Computed values

[DFT-LDA] Ru2Co5Ge2Si2 in P3m1, no. 156, substitutional Al on the Co site (next to 3 Co, 4 Ge, 3 Ru and 1 Si), 20% Al substitution: electronic density of states near the Fermi level (within about 0.4 eV) = 0.878 states/eV per atom, DOS spin polarization near E_F = -25.14 %, total magnetic moment per cell = 2.215 μB, max. atomic spin moment m_s = 1.113 μB